Computed values

tetragonal BaMg5Sb4 (I-4m2, #119) by DD-r2SCANH with spin-orbit coupling => excess of the least direct gap over the band gap by DD-r2SCANH 0.00 eV